Calculated properties

Formula, Case, Functional, Remark, Activation barrier (from the adsorbed state) [eV], Transition-state energy (relative to the separated reactants) [eV], Reverse barrier (from the adsorbed products) [eV], "Overall barrier (largest rise from any state to a later one, desorption included) [eV]"
H-covered Si(111), "reaction SnH4(g) + H* → SnH3* + H2(g) (exchange with a surface group; the molecule's Sn atom gives one of its own H atoms to the leaving group, and takes the surface's) at a surface Si atom, 1.15 nm² cell", HSE06-D3(BJ)//r2SCAN+rVV10 with a ωB97M-V cluster correction, not checked against measurements, 2.24, 2.02, 2.54, 2.24
anatase TiO₂(001) ALD starting surface with 4.7 terminal hydroxyls (OH) per nm², "reaction O-Ti(C5Me5)(OMe)2* + H2O → O-Ti(C5Me5)(OH)(OMe)* + MeOH (co-reactant's ligand exchange; following O-H* + Ti(C5Me5)(OMe)3 → O-Ti(C5Me5)(OMe)2* + MeOH; the grafted Ti is bonded to one O of the surface), surface cell area 1.28 nm²", r2SCAN+rVV10, this method missed its lab check on barriers, 0.87, -0.03, 0.25, 0.91